indium(III) phosphide, P–N defect pair (P_In–N_P), q = +1, S = 1/2, approximately C_3v symmetry; PBEsol on HSE06 geometries (remark: this charge is never the stable one); total net spin on indium atoms 0.02 electrons; total net spin on nitrogen atoms 0.66 electrons; total net spin on phosphorus atoms 0.32 electrons